DFT results

crystal & case & method & remark & result \\
\hline
a-Si$_3$N$_4$ with an areal density of 4.3 per nm² for NH$_2$ and 4.3 per nm² for NH & reaction [C4H7O2]* + Hf(NMe2)4 → NMe2* + [C4H7O2]Hf(NMe2)3 (Hf(NMe2)4 = tetrakis(dimethylamido)hafnium) at a full inhibitor layer of butanoic acid (bound by nPrCOOH + NH2* → C4H7O2* + NH3; 4.3 per nm²), less one molecule per cell,, 1.16 nm² supercell, gas pressure 10 Pa & transition-state theory on HSE06-D3(BJ)//r2SCAN+rVV10 & not checked against measurements; a higher saddle may lie on the way; its edge-sharing tetrahedra may be unusually reactive; one patch of a glass that a learned potential made; the slab has a lower form; with estimated vibrations & log₁₀ of the net reaction rate per surface site (s⁻¹) at 150 °C, side reactions ignored -35.8; log₁₀ of the net reaction rate per surface site (s⁻¹) at 250 °C, side reactions ignored -30.3; log₁₀ of the net reaction rate per surface site (s⁻¹) at 350 °C, side reactions ignored -26.5 \\
amorphous SiO2 with 4.1 OH per nm² & reaction ethanedithiol → C2H5S2* + H* (by S-H scission, opening one of the surface's Si-O bonds; ethanedithiol = 1,2-ethanedithiol), 1.45 nm² cell, gas at 10 Pa & transition-state theory on ωB97M-V//r2SCAN+rVV10 & r2SCAN+rVV10 missed its lab check on sticking probabilities; one patch of a glass that a learned potential made; the product can fall back, so it assumes a further step that takes 1 s; the slab has a lower form & log₁₀ of the net reaction rate per surface site (s⁻¹) at 150 °C, side reactions ignored -10.4; log₁₀ of the net reaction rate per surface site (s⁻¹) at 250 °C, side reactions ignored -10.2; log₁₀ of the net reaction rate per surface site (s⁻¹) at 350 °C, side reactions ignored -10.7; log₁₀ of the net reaction rate per surface site (s⁻¹) at 450 °C, side reactions ignored -11.1 \\
amorphous HfO$_2$ surface with an OH density of 6.7 nm⁻² & reaction [C4H9S]* + MoO2Cl2 → Cl* + [C4H9S]MoO2Cl at a full inhibitor layer of butanethiol (bound by BuSH + OH* → C4H9S* + H2O; 3.3 per nm²), less one molecule per cell,, 1.19 nm² supercell, gas pressure 10 Pa & transition-state theory on r2SCAN+rVV10 & not checked against measurements; from a constrained structure, not a true saddle; one patch of a glass that a learned potential made; the constraint may raise the top; with estimated vibrations & log₁₀ of the net reaction rate per surface site (s⁻¹) at 250 °C, side reactions ignored 4.1; log₁₀ of the net reaction rate per surface site (s⁻¹) at 400 °C, side reactions ignored 4.1; log₁₀ of the net reaction rate per surface site (s⁻¹) at 550 °C, side reactions ignored 3.8 \\
bare W(110) surface & reaction Hf(OtBu)4 → Hf(OtBu)3* + OtBu* (Hf(OtBu)4 = tetrakis(tert-butoxo)hafnium) at a full inhibitor layer of pyridine (bound by pyridine → C5H4N* + ½ H2; 4.7 per nm²), less one molecule per cell,, 1.48 nm² supercell, gas pressure 10 Pa & transition-state theory on optB88-vdW//r2SCAN+rVV10 & not checked against measurements; from a constrained structure, not a true saddle; the final products' energy is unknown; the inhibitors move aside, over an unknown barrier; with estimated vibrations & log₁₀ of the net reaction rate per surface site (s⁻¹) at 150 °C, side reactions ignored -36.1; log₁₀ of the net reaction rate per surface site (s⁻¹) at 250 °C, side reactions ignored -30.6; log₁₀ of the net reaction rate per surface site (s⁻¹) at 350 °C, side reactions ignored -26.9 \\
bare Cu(111) surface & reaction Ru(dmbd)(CO)3 → Ru(dmbd)(CO)2* + CO* (Ru(dmbd)(CO)3 = tricarbonyl(2,3-dimethylbutadiene)ruthenium) at a full inhibitor layer of butylphosphonic acid (bound by BuPO3H2 → PC4H10O3* + ½ H2; 5.4 per nm²), less one molecule per cell,, 1.48 nm² supercell, gas pressure 10 Pa & transition-state theory on r2SCAN+rVV10 & not checked against measurements; a higher saddle may lie on the way; from a constrained structure, not a true saddle; the inhibitors move aside, over an unknown barrier; the product can fall back, so it assumes a further step that takes 1 s; the reference layer relaxed to a lower form; the top may be a constrained point on the way into the layer; with estimated vibrations & log₁₀ of the net reaction rate per surface site (s⁻¹) at 150 °C, side reactions ignored -32.5; log₁₀ of the net reaction rate per surface site (s⁻¹) at 250 °C, side reactions ignored -29.5; log₁₀ of the net reaction rate per surface site (s⁻¹) at 350 °C, side reactions ignored -27.4 \\
amorphous Al$_2$O$_3$ surface with an OH density of 7.2 nm⁻² & reaction O-H* + MoF6 → O-MoF5* + HF at a full inhibitor layer of butylphosphonic acid (bound by BuPO3H2 + OH* → PC4H10O3* + H2O; 5.4 per nm²), 1.11 nm² supercell, gas pressure 10 Pa & transition-state theory on optB88-vdW//r2SCAN+rVV10 & not checked against measurements; from a constrained structure, not a true saddle; one patch of a glass that a learned potential made; the final products' energy is unknown; the reference layer relaxed to a lower form; the slab has a lower form; with estimated vibrations & log₁₀ of the net reaction rate per surface site (s⁻¹) at 250 °C, side reactions ignored -48.8; log₁₀ of the net reaction rate per surface site (s⁻¹) at 400 °C, side reactions ignored -38.2; log₁₀ of the net reaction rate per surface site (s⁻¹) at 550 °C, side reactions ignored -31.4 \\
bare TiN(100) & reaction [C4H3S]* + Ru(tmm)(CO)3 → [C4H3S]Ru(tmm)(CO)2* + CO (Ru(tmm)(CO)3 = tricarbonyl(trimethylenemethane)ruthenium) at a full inhibitor layer of thiophene (bound by thiophene → C4H3S* + ½ H2; 3.9 per nm²), 1.78 nm² cell, gas at 10 Pa & transition-state theory on r2SCAN+rVV10 & not checked against measurements; with estimated vibrations & log₁₀ of the net reaction rate per surface site (s⁻¹) at 150 °C, side reactions ignored -15.2; log₁₀ of the net reaction rate per surface site (s⁻¹) at 250 °C, side reactions ignored -12.8; log₁₀ of the net reaction rate per surface site (s⁻¹) at 350 °C, side reactions ignored -11.1 \\
OH-terminated a-MoO$_3$ (4.1 OH/nm²) as a model for molybdenum native oxide & reaction Si(nPr)(OMe)3 → Si(nPr)(OMe)2* + OMe* (Si(nPr)(OMe)3 = trimethoxy(propyl)silane), 1.46 nm² supercell, gas pressure 10 Pa & transition-state theory on optB88-vdW//r2SCAN+rVV10 & r2SCAN+rVV10 missed its lab check on sticking probabilities; from a constrained structure, not a true saddle; one patch of a glass that a learned potential made; the product can fall back, so it assumes a further step that takes 1 s; with estimated vibrations & log₁₀ of the net reaction rate per surface site (s⁻¹) at 150 °C, side reactions ignored 0.6; log₁₀ of the net reaction rate per surface site (s⁻¹) at 250 °C, side reactions ignored -2.5; log₁₀ of the net reaction rate per surface site (s⁻¹) at 350 °C, side reactions ignored -4.7; log₁₀ of the net reaction rate per surface site (s⁻¹) at 450 °C, side reactions ignored -6.3 \\
amorphous Ta2O5 with 4.7 OH per nm² & reaction [C5H7O2]* + Hf(NMe2)4 → NMe2* + [C5H7O2]Hf(NMe2)3* (Hf(NMe2)4 = tetrakis(dimethylamido)hafnium) at a full inhibitor layer of acetylacetone (enol) (bound by Hacac + OH* → C5H7O2* + H2O; 3.1 per nm²), less one molecule per cell,, 1.27 nm² cell, gas at 10 Pa & transition-state theory on r2SCAN+rVV10 & not checked against measurements; from a constrained structure, not a true saddle; one patch of a glass that a learned potential made; other bonds change too; the product can fall back, so it assumes a further step that takes 1 s; the slab has a lower form; with estimated vibrations & log₁₀ of the net reaction rate per surface site (s⁻¹) at 150 °C, side reactions ignored 1.2; log₁₀ of the net reaction rate per surface site (s⁻¹) at 250 °C, side reactions ignored -2.3; log₁₀ of the net reaction rate per surface site (s⁻¹) at 350 °C, side reactions ignored -5.1 \\
Cu$_2$O(100) with 5.6 bridging OH/nm² (model of native copper oxide) & reaction Ru(EtCp)2 → C14H17Ru* + H* (by C-H scission, and then H2O leaves to the gas; Ru(EtCp)2 = bis(ethylcyclopentadienyl)ruthenium) at a full inhibitor layer of (dimethylamino)trimethylsilane (bound by SiMe3(NMe2) + H* → SiC3H9* + C2H7N; 2.8 per nm²), 1.43 nm² supercell, gas pressure 10 Pa & transition-state theory on rev-vdW-DF2//r2SCAN+rVV10 & not checked against measurements; a higher saddle may lie on the way; a surface atom is drawn up, over an unknown barrier; an unconfirmed saddle; with estimated vibrations & log₁₀ of the net reaction rate per surface site (s⁻¹) at 150 °C, side reactions ignored -32.6; log₁₀ of the net reaction rate per surface site (s⁻¹) at 250 °C, side reactions ignored -25.9; log₁₀ of the net reaction rate per surface site (s⁻¹) at 350 °C, side reactions ignored -21.3 \\
bare Mo(110) surface & reaction Hf(NEtMe)4 → C12H31HfN4* + H* (by C-H scission; Hf(NEtMe)4 = tetrakis(ethylmethylamido)hafnium), 1.12 nm² supercell, gas pressure 10 Pa & transition-state theory on optB88-vdW//r2SCAN+rVV10 & r2SCAN+rVV10 missed its lab check on sticking probabilities; crowded by its periodic images & log₁₀ of the net reaction rate per surface site (s⁻¹) at 150 °C, side reactions ignored 4.1; log₁₀ of the net reaction rate per surface site (s⁻¹) at 250 °C, side reactions ignored 4.1; log₁₀ of the net reaction rate per surface site (s⁻¹) at 350 °C, side reactions ignored 4.0; log₁₀ of the net reaction rate per surface site (s⁻¹) at 450 °C, side reactions ignored 4.0 \\
bare Ru(0001) surface & reaction HfCp2Cl2 → Hf(C5H5)2Cl* + Cl* (HfCp2Cl2 = dichlorobis(cyclopentadienyl)hafnium) at a full inhibitor layer of acetic acid (bound by AcOH → C2H3O2* + ½ H2; 7.6 per nm²), less one molecule per cell,, 1.57 nm² supercell, gas pressure 10 Pa & transition-state theory on rev-vdW-DF2//r2SCAN+rVV10 & not checked against measurements; a product has no bond to the surface, and might desorb; an unconfirmed saddle; the product can fall back, so it assumes a further step that takes 1 s; with estimated vibrations & log₁₀ of the net reaction rate per surface site (s⁻¹) at 150 °C, side reactions ignored -19.9; log₁₀ of the net reaction rate per surface site (s⁻¹) at 250 °C, side reactions ignored -16.5; log₁₀ of the net reaction rate per surface site (s⁻¹) at 350 °C, side reactions ignored -14.7 \\